Calculated properties

[DFT (r2SCAN)] Ba3O(CO4) (space group Pnma): heat of formation = -2.53 eV atom⁻¹